DFT results

InGaZnO4 in the amorphous phase, Ga atom (bonded to 4 O; 3.82 Å from the defect) at an O vacancy (charge +2; the missing O was bonded to 3 In and 1 Zn; nearest metals Zn at 1.7 Å, In at 2.2 Å, In at 2.3 Å, Ga at 3.1 Å and Ga at 3.3 Å) by HSE06 on r2SCAN geometries (remark: such values missed their lab check; a learned potential made the glass; includes a lasting rearrangement of the glass) -> nuclear quadrupole coupling constant C_Q of ⁷¹Ga 10.4 MHz